Crystal; Space group; System; Method; Result
Ca5 S6 Sr1; C2/m; Ca-site Co, site multiplicity 4, Wyckoff letter h, frac. coords 0 0.17 0.5; r2SCAN with HSE06 band edges; "(2+/1+) level relative to the valence band maximum 0.12 eV; (2+/1+) level's depth below the conduction band minimum 3.30 eV; (1+/0) level relative to the valence band maximum 0.37 eV; (1+/0) level's depth below the conduction band minimum 3.05 eV; (0/1−) level relative to the valence band maximum 2.14 eV; (0/1−) level's depth below the conduction band minimum 1.29 eV"
TaNbN (Ta fraction 0.5); P-6m2; random alloy; r2SCAN; average volume per atom 11 A^3/atom
Lu3 O6 Sc1; R-3; Sc interstitial; r2SCAN with HSE06 band edges; "E_ZPL (hole capture, initial charge +2) 3.92 eV; relaxation energy for hole capture in charge state +2 1.17 eV; average phonon energy for hole capture in charge state +2 50 meV; lower bound to the Huang-Rhys S factor for hole capture at a centre in charge state +2 23.3; classical barrier ΔE_b for non-radiative hole capture in the +2 charge state 1.62 eV; peak photon energy emitted if hole capture by the +2 charge state is radiative 2.75 eV"
Cr2 Ta1(10-10) slab; P6_3/mmc; outermost layer Ta2Cr, subsurface 2 Cr; r2SCAN; "surface relaxation Δz of the outer Ta atoms (relative to the slab center, outward positive) -0.14 Å; surface relaxation Δz of the outer Cr atoms (relative to the slab center, outward positive) -0.01 Å"